Computed values

At the PBEsol+DMFT level, tetragonal Co2LaSi2 [I4/mmm] (on the lattice of LaOs2Si2) shows a maximum long-time d-shell magnetic moment in the paramagnetic phase of 0.421 μ_B, a max. instantaneous d moment of 1.438 μ_B and a m*/m_band of 1.663.
At the HSE level, rhombohedral Al5PAs2Sb2 [R3m] (remark: doubtful) shows an effective mass of electrons of 0.34 m_e.
At the GGA-PBEsol level, Mg6ZnS2Se5 [R3m] shows a calculated min. direct gap of 1.962 eV.
According to PET-OMat-S+D3(BJ) (machine-learned potential), monoclinic ZnAg2SiSe2S2 [Pc] has an E_f of -0.4 eV per atom.